bilayer of GaSe-type Ga2SeTe (Te-Ga-Ga-Se from the bottom) on SnSe2 in AbC CbbC stacking, stacking notation starts at the bottom, capitals mark anions, common in-plane lattice imposed on the layers / optB86b-vdW (remark: not checked against measurements; rough, as the gap is nearly or fully closed; sensitive to the choice of valence shells) / energy relative to AbC AccA stacking: 97.14 meV per unit cell / interlayer spacing d (between the facing atomic planes): 3.938 Å
AP-stacked heterobilayer of GaSe-structured AlSe over SnS2 with the AbC BaaB stacking sequence, stacking notation starts at the bottom, capitals mark anions, common in-plane lattice imposed on the layers / optB86b-vdW (remark: not checked against measurements; sensitive to the choice of valence shells) / energy relative to AbC AccA stacking: 6.87 meV per unit cell / interlayer spacing d (between the facing atomic planes): 3.134 Å